{"compound": "amorphous Sn57Ga35In8 oxide", "method": "r2SCAN with HSE06's shift", "remark": "a learned potential made the glass", "refractive index (633 nm)": 2.024}
{"compound": "amorphous Si₆₀H₄₀ (2.001 g/cm3)", "method": "r2SCAN with HSE06's shift", "remark": "a learned potential made the glass; this method failed a lab check: refractive index", "refractive index (633 nm)": 3.222}
{"compound": "amorphous 52.3ZnO-34.1SiO₂-13.6Ga₂O₃ (mol%)", "method": "r2SCAN with HSE06's shift", "remark": "a learned potential made the glass", "refractive index (633 nm)": 1.762}
{"compound": "amorphous 41.8SnO₂-34.1ZnO-9.9In₂O₃-14.3GeO₂ (mol%)", "method": "r2SCAN with HSE06's shift", "remark": "a learned potential made the glass", "refractive index (633 nm)": 2.020}
{"compound": "amorphous In50Zn20Ge15Si15 oxide", "method": "r2SCAN with HSE06's shift", "remark": "a learned potential made the glass", "refractive index (633 nm)": 1.937}
{"compound": "amorphous 32.3In₂O₃·29Ga₂O₃·38.7ZnO", "method": "r2SCAN with HSE06's shift", "remark": "a learned potential made the glass", "refractive index (633 nm)": 2.025}
{"compound": "amorphous Si78C22 at 2.419 g/cm³", "method": "r2SCAN with HSE06's shift", "remark": "a learned potential made the glass; this method failed a lab check: refractive index", "refractive index (633 nm)": 3.786}
{"compound": "amorphous 44.2ZnO·39.5SnO₂·16.3In₂O₃", "method": "r2SCAN with HSE06's shift", "remark": "a learned potential made the glass", "refractive index (633 nm)": 2.098}